RhNiSi3Ge (Pm) by PBEsol → atomic volume 15 A^3/atom
SrGe2O5 (P-1) by r2SCAN → atomic volume 12 A^3/atom
IrSiTe (P2_1/c, #14) by r2SCAN → atomic volume 19 A^3/atom
IrRhSc3Sn (I4/mmm, #139) by r2SCAN → atomic volume 19 A^3/atom